Calculated properties

compound; system; theory; remark; energy of the heaped or upright form less the flat-lying form [eV]
4-atom gold nucleus on the clean distorted cubic TaN(100) surface; prior to any reaction with the substrate; RPBE; "the same calculation in r2SCAN+rVV10 missed its lab check; the thin slab's layers came apart, and that gain counts as binding; a larger cell may hold a lower, longer shape; a soft, vacancy-free slab, unlike the real crystal"; -0.28